Calculated properties

aluminium nitride, Ge-Zn pair (Ge_Al–Zn_Al), in its lowest form at each charge | HSE (remark: not checked against measurements) | ΔE^f (q = +1, EF = Ev, hydrostatic, ΔV/V0 = -1.5%) 92 meV | ΔE^f (q = +1, EF = Ev, hydrostatic, ΔV/V0 = +1.5%) -92 meV | formation energy at -2% (001) biaxial strain relative to the unstrained crystal, charge state +1, Fermi level at the valence band maximum 90 meV | formation energy at +2% (001) biaxial strain relative to the unstrained crystal, charge state +1, Fermi level at the valence band maximum -66 meV | strain-induced shift in formation energy for the lowest-energy defect orientation, uniaxial stress along [100], -1% strain, q = +1, EF = E_VBM 7 meV | strain-induced shift in formation energy for the lowest-energy defect orientation, uniaxial stress along [100], +1% strain, q = +1, EF = E_VBM -14 meV
cubic diamond (carbon), Be-O pair (Be_C–O_C), in its lowest form at each charge | HSE | ΔE^f (q = -1, EF = Ev, hydrostatic, ΔV/V0 = -1.5%) 242 meV | ΔE^f (q = -1, EF = Ev, hydrostatic, ΔV/V0 = +1.5%) -243 meV | change in defect formation energy at -2% biaxial strain in the (001) plane, most favorable orientation, charge state -1, Fermi level at the VBM 255 meV | change in defect formation energy at +2% biaxial strain in the (001) plane, most favorable orientation, charge state -1, Fermi level at the VBM -922 meV | strain-induced shift in formation energy for the lowest-energy defect orientation, uniaxial stress along [110], -1% strain, q = -1, EF = E_VBM 9 meV | strain-induced shift in formation energy for the lowest-energy defect orientation, uniaxial stress along [110], +1% strain, q = -1, EF = E_VBM -319 meV
gallium(III) nitride, B-Fe pair (B_Ga–Fe_Ga), in its lowest form at each charge | HSE (remark: not checked against measurements) | ΔE^f (q = -1, EF = Ev, hydrostatic, ΔV/V0 = -1.5%) -203 meV | ΔE^f (q = -1, EF = Ev, hydrostatic, ΔV/V0 = +1.5%) 192 meV | formation energy at -2% (001) biaxial strain relative to the unstrained crystal, charge state -1, Fermi level at the valence band maximum -484 meV | formation energy at +2% (001) biaxial strain relative to the unstrained crystal, charge state -1, Fermi level at the valence band maximum 262 meV | strain-induced shift in formation energy for the lowest-energy defect orientation, uniaxial stress along [100], -1% strain, q = -1, EF = E_VBM -131 meV | strain-induced shift in formation energy for the lowest-energy defect orientation, uniaxial stress along [100], +1% strain, q = -1, EF = E_VBM 11 meV
cubic zinc(II) sulfide, Zn-site Sc, in its lowest form at each charge | HSE (remark: not checked against measurements) | ΔE^f (q = +1, EF = Ev, hydrostatic, ΔV/V0 = -1.5%) 91 meV | ΔE^f (q = +1, EF = Ev, hydrostatic, ΔV/V0 = +1.5%) -88 meV | change in defect formation energy at -2% biaxial strain in the (001) plane, most favorable orientation, charge state +1, Fermi level at the VBM 148 meV | change in defect formation energy at +2% biaxial strain in the (001) plane, most favorable orientation, charge state +1, Fermi level at the VBM -10 meV | strain-induced shift in formation energy for the lowest-energy defect orientation, uniaxial stress along [110], -1% strain, q = +1, EF = E_VBM 66 meV | strain-induced shift in formation energy for the lowest-energy defect orientation, uniaxial stress along [110], +1% strain, q = +1, EF = E_VBM -1 meV
alpha-Al2O3 (space group R-3c), Ca on Al's site next to Hf on Al's site, in its lowest form at each charge | HSE (remark: not checked against measurements) | formation energy relative to the unstrained crystal at -1.5% hydrostatic volume strain, defect charge 0 544 meV | formation energy relative to the unstrained crystal at +1.5% hydrostatic volume strain, defect charge 0 -529 meV | change in defect formation energy at -2% biaxial strain in the (001) plane for charge state 0 1382 meV | change in defect formation energy at +2% biaxial strain in the (001) plane for charge state 0 -1304 meV | strain-induced shift in formation energy for the lowest-energy defect orientation, uniaxial stress along [100], -1% strain, q = 0 236 meV | strain-induced shift in formation energy for the lowest-energy defect orientation, uniaxial stress along [100], +1% strain, q = 0 -235 meV
gallium(III) arsenide, As-C pair (As_Ga–C_As), in its lowest form at each charge | HSE | ΔE^f (q = +1, EF = Ev, hydrostatic, ΔV/V0 = -1.5%) -174 meV | ΔE^f (q = +1, EF = Ev, hydrostatic, ΔV/V0 = +1.5%) 166 meV | change in defect formation energy at -2% biaxial strain in the (001) plane, most favorable orientation, charge state +1, Fermi level at the VBM -192 meV | change in defect formation energy at +2% biaxial strain in the (001) plane, most favorable orientation, charge state +1, Fermi level at the VBM 387 meV | strain-induced shift in formation energy for the lowest-energy defect orientation, uniaxial stress along [110], -1% strain, q = +1, EF = E_VBM -9 meV | strain-induced shift in formation energy for the lowest-energy defect orientation, uniaxial stress along [110], +1% strain, q = +1, EF = E_VBM 94 meV
zinc-blende InP (space group F-43m), C on P's site next to C on P's site, in its lowest form at each charge | HSE | ΔE^f (q = +2, EF = Ev, hydrostatic, ΔV/V0 = -1.5%) -33 meV | ΔE^f (q = +2, EF = Ev, hydrostatic, ΔV/V0 = +1.5%) 15 meV | change in defect formation energy at -2% biaxial strain in the (001) plane, most favorable orientation, charge state +2, Fermi level at the VBM 44 meV | change in defect formation energy at +2% biaxial strain in the (001) plane, most favorable orientation, charge state +2, Fermi level at the VBM 217 meV | strain-induced shift in formation energy for the lowest-energy defect orientation, uniaxial stress along [110], -1% strain, q = +2, EF = E_VBM 75 meV | strain-induced shift in formation energy for the lowest-energy defect orientation, uniaxial stress along [110], +1% strain, q = +2, EF = E_VBM 49 meV
3C-carborundum, Al-B pair (Al_Si–B_Si), in its lowest form at each charge | HSE (remark: the pair may not be bound; not checked against measurements) | ΔE^f (q = -2, EF = Ev, hydrostatic, ΔV/V0 = -1.5%) -48 meV | ΔE^f (q = -2, EF = Ev, hydrostatic, ΔV/V0 = +1.5%) 43 meV | change in defect formation energy at -2% biaxial strain in the (001) plane, most favorable orientation, charge state -2, Fermi level at the VBM -278 meV | change in defect formation energy at +2% biaxial strain in the (001) plane, most favorable orientation, charge state -2, Fermi level at the VBM -250 meV | strain-induced shift in formation energy for the lowest-energy defect orientation, uniaxial stress along [110], -1% strain, q = -2, EF = E_VBM -167 meV | strain-induced shift in formation energy for the lowest-energy defect orientation, uniaxial stress along [110], +1% strain, q = -2, EF = E_VBM -67 meV
rhombohedral lanthanum aluminum oxide (space group #167), Al-site Sb, in its lowest form at each charge | HSE (remark: rough, as the host's stress is far from linear; not checked against measurements) | ΔE^f (q = +2, EF = Ev, hydrostatic, ΔV/V0 = -1.5%) 225 meV | ΔE^f (q = +2, EF = Ev, hydrostatic, ΔV/V0 = +1.5%) -216 meV | formation energy at -2% (001) biaxial strain relative to the unstrained crystal, charge state +2, Fermi level at the valence band maximum 517 meV | formation energy at +2% (001) biaxial strain relative to the unstrained crystal, charge state +2, Fermi level at the valence band maximum -274 meV | formation energy relative to the unstrained crystal at -1% strain under [100] uniaxial stress, charge +2, Fermi energy at the valence band edge 208 meV | formation energy relative to the unstrained crystal at +1% strain under [100] uniaxial stress, charge +2, Fermi energy at the valence band edge 12 meV
diamond-cubic Ge (space group Fd-3m), S on Ge's site next to a vacancy of Ge, in its lowest form at each charge | HSE (remark: the spin is unsure) | formation energy relative to the unstrained crystal at -1.5% hydrostatic volume strain, defect charge 0 -115 meV | formation energy relative to the unstrained crystal at +1.5% hydrostatic volume strain, defect charge 0 94 meV | ΔEf at -2% biaxial strain in the (001) plane, lowest-energy defect orientation, q = 0 -268 meV | ΔEf at +2% biaxial strain in the (001) plane, lowest-energy defect orientation, q = 0 103 meV | strain-induced shift in formation energy for the lowest-energy defect orientation, uniaxial stress along [110], -1% strain, q = 0 -98 meV | strain-induced shift in formation energy for the lowest-energy defect orientation, uniaxial stress along [110], +1% strain, q = 0 -6 meV
bixbyite yttrium(III) oxide, Hf-Si pair (Hf_Y–Si_Y), in its lowest form at each charge | HSE (remark: not checked against measurements) | formation energy relative to the unstrained crystal at -1.5% hydrostatic volume strain, defect charge 0 -140 meV | formation energy relative to the unstrained crystal at +1.5% hydrostatic volume strain, defect charge 0 128 meV | ΔEf at -2% biaxial strain in the (001) plane, lowest-energy defect orientation, q = 0 -296 meV | ΔEf at +2% biaxial strain in the (001) plane, lowest-energy defect orientation, q = 0 26 meV | strain-induced shift in formation energy for the lowest-energy defect orientation, uniaxial stress along [110], -1% strain, q = 0 -134 meV | strain-induced shift in formation energy for the lowest-energy defect orientation, uniaxial stress along [110], +1% strain, q = 0 -48 meV
rutile stannic oxide (space group #136), Sn-site Sc, in its lowest form at each charge | HSE (remark: not checked against measurements) | ΔE^f (q = -1, EF = Ev, hydrostatic, ΔV/V0 = -1.5%) 48 meV | ΔE^f (q = -1, EF = Ev, hydrostatic, ΔV/V0 = +1.5%) -48 meV | formation energy at -2% (001) biaxial strain relative to the unstrained crystal, charge state -1, Fermi level at the valence band maximum 94 meV | formation energy at +2% (001) biaxial strain relative to the unstrained crystal, charge state -1, Fermi level at the valence band maximum -82 meV | formation energy relative to the unstrained crystal at -1% strain under [100] uniaxial stress, charge -1, Fermi energy at the valence band edge 11 meV | formation energy relative to the unstrained crystal at +1% strain under [100] uniaxial stress, charge -1, Fermi energy at the valence band edge -8 meV
elemental silicon, Te–vacancy pair (Te_Si–V_Si), in its lowest form at each charge | HSE (remark: the spin is unsure) | formation energy relative to the unstrained crystal at -1.5% hydrostatic volume strain, defect charge 0 -49 meV | formation energy relative to the unstrained crystal at +1.5% hydrostatic volume strain, defect charge 0 26 meV | ΔEf at -2% biaxial strain in the (001) plane, lowest-energy defect orientation, q = 0 -172 meV | ΔEf at +2% biaxial strain in the (001) plane, lowest-energy defect orientation, q = 0 -19 meV | strain-induced shift in formation energy for the lowest-energy defect orientation, uniaxial stress along [110], -1% strain, q = 0 -48 meV | strain-induced shift in formation energy for the lowest-energy defect orientation, uniaxial stress along [110], +1% strain, q = 0 -13 meV
monoclinic zirconium oxide, Ta-Y pair (Ta_Zr–Y_Zr), in its lowest form at each charge | HSE (remark: not checked against measurements) | formation energy relative to the unstrained crystal at -1.5% hydrostatic volume strain, defect charge 0 42 meV | formation energy relative to the unstrained crystal at +1.5% hydrostatic volume strain, defect charge 0 -49 meV | change in defect formation energy at -2% biaxial strain in the (001) plane for charge state 0 48 meV | change in defect formation energy at +2% biaxial strain in the (001) plane for charge state 0 -70 meV | strain-induced shift in formation energy for charge state q = 0, uniaxial stress along [100], ε = -1% 13 meV | strain-induced shift in formation energy for charge state q = 0, uniaxial stress along [100], ε = +1% -15 meV
CuAu-I ordered In0.5Ga0.5As (space group #115), S-vacancy pair (S_As–V_Ga), an ordered alloy, in its lowest form at each charge | HSE (remark: not checked against measurements) | ΔE^f (q = -1, EF = Ev, hydrostatic, ΔV/V0 = -1.5%) -93 meV | ΔE^f (q = -1, EF = Ev, hydrostatic, ΔV/V0 = +1.5%) 67 meV | formation energy at -2% (001) biaxial strain relative to the unstrained crystal, charge state -1, Fermi level at the valence band maximum -132 meV | formation energy at +2% (001) biaxial strain relative to the unstrained crystal, charge state -1, Fermi level at the valence band maximum -4 meV | change in defect formation energy at -1% strain under uniaxial stress along [100] of the tetragonal cell for charge state -1, most favorable orientation, Fermi level at the VBM -70 meV | change in defect formation energy at +1% strain under uniaxial stress along [100] of the tetragonal cell for charge state -1, most favorable orientation, Fermi level at the VBM -31 meV
alpha-quartz silicon dioxide (space group #154), Mg-Li pair (Mg_Si–Li_i), in its lowest form at each charge | HSE (remark: the supercell may bias an open shell's anisotropy; not checked against measurements) | formation energy relative to the unstrained crystal at -1.5% hydrostatic volume strain, defect charge 0 77 meV | formation energy relative to the unstrained crystal at +1.5% hydrostatic volume strain, defect charge 0 -75 meV | change in defect formation energy at -2% biaxial strain in the (001) plane for charge state 0 220 meV | change in defect formation energy at +2% biaxial strain in the (001) plane for charge state 0 -259 meV | strain-induced shift in formation energy for the lowest-energy defect orientation, uniaxial stress along [100], -1% strain, q = 0 8 meV | strain-induced shift in formation energy for the lowest-energy defect orientation, uniaxial stress along [100], +1% strain, q = 0 -86 meV
bixbyite In2O3 (space group Ia-3), N on O's site next to Zr on In's site, in its lowest form at each charge | HSE (remark: the pair may not be bound; not checked against measurements) | ΔE^f (q = +2, EF = Ev, hydrostatic, ΔV/V0 = -1.5%) 69 meV | ΔE^f (q = +2, EF = Ev, hydrostatic, ΔV/V0 = +1.5%) -68 meV | change in defect formation energy at -2% biaxial strain in the (001) plane, most favorable orientation, charge state +2, Fermi level at the VBM -12 meV | change in defect formation energy at +2% biaxial strain in the (001) plane, most favorable orientation, charge state +2, Fermi level at the VBM -160 meV | strain-induced shift in formation energy for the lowest-energy defect orientation, uniaxial stress along [110], -1% strain, q = +2, EF = E_VBM -27 meV | strain-induced shift in formation energy for the lowest-energy defect orientation, uniaxial stress along [110], +1% strain, q = +2, EF = E_VBM -43 meV
ordered Hf0.5Zr0.5O2 (space group #7), La-W pair (La_Zr–W_Hf), an ordered alloy, in its lowest form at each charge | HSE (remark: the supercell may bias an open shell's anisotropy; not checked against measurements) | ΔE^f (q = -1, EF = Ev, hydrostatic, ΔV/V0 = -1.5%) 235 meV | ΔE^f (q = -1, EF = Ev, hydrostatic, ΔV/V0 = +1.5%) -219 meV | formation energy at -2% (001) biaxial strain relative to the unstrained crystal, charge state -1, Fermi level at the valence band maximum 377 meV | formation energy at +2% (001) biaxial strain relative to the unstrained crystal, charge state -1, Fermi level at the valence band maximum -352 meV | formation energy relative to the unstrained crystal at -1% strain under [100] uniaxial stress, charge -1, Fermi energy at the valence band edge 28 meV | formation energy relative to the unstrained crystal at +1% strain under [100] uniaxial stress, charge -1, Fermi energy at the valence band edge -28 meV
beta-gallia, Be-Mg pair (Be_Ga–Mg_Ga), in its lowest form at each charge | HSE (remark: not checked against measurements) | formation energy relative to the unstrained crystal at -1.5% hydrostatic volume strain, defect charge 0 -1 meV | formation energy relative to the unstrained crystal at +1.5% hydrostatic volume strain, defect charge 0 -11 meV | change in defect formation energy at -2% biaxial strain in the (001) plane for charge state 0 -21 meV | change in defect formation energy at +2% biaxial strain in the (001) plane for charge state 0 -87 meV | strain-induced shift in formation energy for charge state q = 0, uniaxial stress along [100], ε = -1% -18 meV | strain-induced shift in formation energy for charge state q = 0, uniaxial stress along [100], ε = +1% 9 meV
HfSiO4 (space group I41/amd), N on O's site next to P on Si's site, in its lowest form at each charge | HSE (remark: not checked against measurements) | ΔE^f (q = -2, EF = Ev, hydrostatic, ΔV/V0 = -1.5%) 175 meV | ΔE^f (q = -2, EF = Ev, hydrostatic, ΔV/V0 = +1.5%) -190 meV | formation energy at -2% (001) biaxial strain relative to the unstrained crystal, charge state -2, Fermi level at the valence band maximum 79 meV | formation energy at +2% (001) biaxial strain relative to the unstrained crystal, charge state -2, Fermi level at the valence band maximum -145 meV | strain-induced shift in formation energy for the lowest-energy defect orientation, uniaxial stress along [100], -1% strain, q = -2, EF = E_VBM 15 meV | strain-induced shift in formation energy for the lowest-energy defect orientation, uniaxial stress along [100], +1% strain, q = -2, EF = E_VBM -28 meV
MgO (space group Fm-3m), Al on Mg's site next to Ga on Mg's site, in its lowest form at each charge | HSE (remark: not checked against measurements) | formation energy relative to the unstrained crystal at -1.5% hydrostatic volume strain, defect charge 0 157 meV | formation energy relative to the unstrained crystal at +1.5% hydrostatic volume strain, defect charge 0 -153 meV | ΔEf at -2% biaxial strain in the (001) plane, lowest-energy defect orientation, q = 0 258 meV | ΔEf at +2% biaxial strain in the (001) plane, lowest-energy defect orientation, q = 0 -292 meV | strain-induced shift in formation energy for the lowest-energy defect orientation, uniaxial stress along [110], -1% strain, q = 0 37 meV | strain-induced shift in formation energy for the lowest-energy defect orientation, uniaxial stress along [110], +1% strain, q = 0 -100 meV
gallium(III) phosphide, Si-Zn pair (Si_Ga–Zn_Ga), in its lowest form at each charge | HSE (remark: not checked against measurements) | formation energy relative to the unstrained crystal at -1.5% hydrostatic volume strain, defect charge 0 -39 meV | formation energy relative to the unstrained crystal at +1.5% hydrostatic volume strain, defect charge 0 37 meV | ΔEf at -2% biaxial strain in the (001) plane, lowest-energy defect orientation, q = 0 -67 meV | ΔEf at +2% biaxial strain in the (001) plane, lowest-energy defect orientation, q = 0 45 meV | strain-induced shift in formation energy for the lowest-energy defect orientation, uniaxial stress along [110], -1% strain, q = 0 -16 meV | strain-induced shift in formation energy for the lowest-energy defect orientation, uniaxial stress along [110], +1% strain, q = 0 11 meV
HfO2 (space group Pca21), Al on Hf's site next to Ti on Hf's site, in its lowest form at each charge | HSE (remark: the pair may not be bound; the supercell may bias an open shell's anisotropy; not checked against measurements) | ΔE^f (q = -3, EF = Ev, hydrostatic, ΔV/V0 = -1.5%) 66 meV | ΔE^f (q = -3, EF = Ev, hydrostatic, ΔV/V0 = +1.5%) -73 meV | formation energy at -2% (001) biaxial strain relative to the unstrained crystal, charge state -3, Fermi level at the valence band maximum -12 meV | formation energy at +2% (001) biaxial strain relative to the unstrained crystal, charge state -3, Fermi level at the valence band maximum -189 meV | formation energy relative to the unstrained crystal at -1% strain under [100] uniaxial stress, charge -3, Fermi energy at the valence band edge -8 meV | formation energy relative to the unstrained crystal at +1% strain under [100] uniaxial stress, charge -3, Fermi energy at the valence band edge -11 meV
zinc(II) oxide, Ag-vacancy pair (Ag_Zn–V_O), in its lowest form at each charge | HSE (remark: not checked against measurements) | ΔE^f (q = +2, EF = Ev, hydrostatic, ΔV/V0 = -1.5%) 236 meV | ΔE^f (q = +2, EF = Ev, hydrostatic, ΔV/V0 = +1.5%) -241 meV | formation energy at +2% (001) biaxial strain relative to the unstrained crystal, charge state +2, Fermi level at the valence band maximum -574 meV | strain-induced shift in formation energy for the lowest-energy defect orientation, uniaxial stress along [100], -1% strain, q = +2, EF = E_VBM 89 meV | strain-induced shift in formation energy for the lowest-energy defect orientation, uniaxial stress along [100], +1% strain, q = +2, EF = E_VBM -82 meV
tetragonal germanium oxide, Ge-site Cd, in its lowest form at each charge | HSE (remark: not checked against measurements) | ΔE^f (q = -2, EF = Ev, hydrostatic, ΔV/V0 = -1.5%) 379 meV | ΔE^f (q = -2, EF = Ev, hydrostatic, ΔV/V0 = +1.5%) -366 meV | formation energy at -2% (001) biaxial strain relative to the unstrained crystal, charge state -2, Fermi level at the valence band maximum 636 meV | formation energy at +2% (001) biaxial strain relative to the unstrained crystal, charge state -2, Fermi level at the valence band maximum -504 meV | formation energy relative to the unstrained crystal at -1% strain under [100] uniaxial stress, charge -2, Fermi energy at the valence band edge 88 meV | formation energy relative to the unstrained crystal at +1% strain under [100] uniaxial stress, charge -2, Fermi energy at the valence band edge -70 meV
sinoite (disilicon dinitride oxide), Al-P pair (Al_Si–P_Si), in its lowest form at each charge | HSE (remark: the supercell may bias an open shell's anisotropy; not checked against measurements) | ΔE^f (q = +1, EF = Ev, hydrostatic, ΔV/V0 = -1.5%) -13 meV | ΔE^f (q = +1, EF = Ev, hydrostatic, ΔV/V0 = +1.5%) -1 meV | formation energy at -2% (001) biaxial strain relative to the unstrained crystal, charge state +1, Fermi level at the valence band maximum -88 meV | formation energy at +2% (001) biaxial strain relative to the unstrained crystal, charge state +1, Fermi level at the valence band maximum -36 meV | formation energy relative to the unstrained crystal at -1% strain under [100] uniaxial stress, charge +1, Fermi energy at the valence band edge 0 meV | formation energy relative to the unstrained crystal at +1% strain under [100] uniaxial stress, charge +1, Fermi energy at the valence band edge -7 meV
alpha-elemental iron, substitutional Nb dopant | RPBE (remark: this method missed its lab check) | formation energy change ΔE_form for a -1.5% hydrostatic change in cell volume 136 meV | formation energy change ΔE_form for a +1.5% hydrostatic change in cell volume -130 meV | formation energy relative to the unstrained crystal at -2% biaxial strain in the (110) plane 229 meV | formation energy relative to the unstrained crystal at +2% biaxial strain in the (110) plane -166 meV | formation energy relative to the unstrained crystal at -1% strain under [100] uniaxial stress 28 meV | formation energy relative to the unstrained crystal at +1% strain under [100] uniaxial stress -26 meV
C-type scandium(III) oxide, Mg-vacancy pair (Mg_Sc–V_Sc), in its lowest form at each charge | HSE (remark: the spin is unsure; not checked against measurements) | formation energy relative to the unstrained crystal at -1.5% hydrostatic volume strain, defect charge 0 31 meV | formation energy relative to the unstrained crystal at +1.5% hydrostatic volume strain, defect charge 0 -54 meV | ΔEf at -2% biaxial strain in the (001) plane, lowest-energy defect orientation, q = 0 -87 meV | ΔEf at +2% biaxial strain in the (001) plane, lowest-energy defect orientation, q = 0 -209 meV | strain-induced shift in formation energy for the lowest-energy defect orientation, uniaxial stress along [110], -1% strain, q = 0 -91 meV | strain-induced shift in formation energy for the lowest-energy defect orientation, uniaxial stress along [110], +1% strain, q = 0 -81 meV